Sc$_{4}$TiCd$_{5}$ [P4/mmm, #123], ε$_{biax}$ = +1% in the (110) plane, all other strains zero by GGA-PBEsol → electronic density of states near the Fermi level (within about 0.2 eV) 1.099 states/eV per atom, spin polarization around the Fermi energy -2.38 %, maximum local spin moment 0.437 μB, strain energy per atom 2.414 meV/atom, average in-plane stress (tensile positive) 1.848 GPa
Co2Ag3Cu2 [C2/m] by DFT-LDA → electronic density of states near the Fermi level (within about 0.2 eV) 1.031 states/eV per atom, spin polarization around the Fermi energy -71.00 %, maximum local spin moment 1.598 μB
CoNiCu3Al5 [Cm] by MS-PBEl → electronic density of states near the Fermi level (within about 0.2 eV) 0.352 states/eV per atom
Mn6BGe2 [P-62m], +1.5% uniaxial strain along [11-20] by GGA-PBEsol → electronic density of states near the Fermi level (within about 0.2 eV) 0.736 states/eV per atom, spin polarization around the Fermi energy 65.29 %, maximum local spin moment 2.402 μB, strain energy per atom 1.492 meV/atom, applied uniaxial stress (σ > 0 for tension) 3.129 GPa
PtNiCu$_{2}$Al$_{6}$ [P3m1, #156], +1% equibiaxial strain in (0001) by r2SCAN meta-GGA → electronic density of states near the Fermi level (within about 0.2 eV) 0.182 states/eV per atom, strain energy per atom 2.600 meV/atom, average in-plane stress (tensile positive) 2.848 GPa
FePd$_{2}$Co$_{2}$Pt$_{4}$ [Cm, #8], in the FeCu$_{2}$Co$_{2}$Pt$_{4}$ lattice by BEEF-vdW → electronic density of states near the Fermi level (within about 0.2 eV) 0.890 states/eV per atom, spin polarization around the Fermi energy -37.44 %, maximum local spin moment 2.993 μB
hexagonal Ni$_{3}$N by HSE06 hybrid DFT → electronic density of states near the Fermi level (within about 0.2 eV) 0.287 states/eV per atom
BaMgAgGa [R3m] by LAK → electronic density of states near the Fermi level (within about 0.2 eV) 0.591 states/eV per atom, average v$_{F}$ 3.720 10⁵ m/s
Zr2PdSi2 [Immm] by DFT-LDA (remark: doubtful: the average over energy may be far from the value at the Fermi level itself, and can even change the other way) → electronic density of states near the Fermi level (within about 0.2 eV) 0.650 states/eV per atom
Mo$_{4}$GaGeC$_{2}$ [P$\bar{6}$m2, #187], -3% strain applied along the [0001] axis by DFT-LDA → electronic density of states near the Fermi level (within about 0.2 eV) 0.529 states/eV per atom
CuPtI6 [C2/m] by rev-vdW-DF2 → electronic density of states near the Fermi level (within about 0.2 eV) 0.628 states/eV per atom
YSc2S3 [P-3m1], -3% uniaxial strain along [11-20], other dimensions held by mTASK → electronic density of states near the Fermi level (within about 0.2 eV) 0.416 states/eV per atom
Hf5Zn4Al [P4/mmm] by r2SCAN meta-GGA → electronic density of states near the Fermi level (within about 0.2 eV) 0.390 states/eV per atom, polycrystalline shear modulus in the Voigt-Reuss-Hill approximation 41.19 GPa, isotropic Young's modulus in the Voigt–Reuss–Hill (VRH) scheme 111.2 GPa, elastic stiffness constant C$_{11}$ 148.2 GPa, elastic stiffness constant C$_{12}$ 108.2 GPa, elastic stiffness constant C$_{13}$ 117.0 GPa
Zr$_{6}$MnSn$_{2}$ [P$\bar{6}$2m, #189], external pressure of 6 GPa by r2SCAN meta-GGA → electronic density of states near the Fermi level (within about 0.2 eV) 1.006 states/eV per atom
Li$_{3}$In$_{2}$ [R$\bar{3}$m, #166], +1% equibiaxial strain in (0001) by r2SCAN meta-GGA → electronic density of states near the Fermi level (within about 0.2 eV) 0.204 states/eV per atom, strain energy per atom 0.808 meV/atom, average in-plane stress (tensile positive) 1.049 GPa
TiPd$_{3}$ [Pmmn, #59] by MS0 → electronic density of states near the Fermi level (within about 0.2 eV) 0.431 states/eV per atom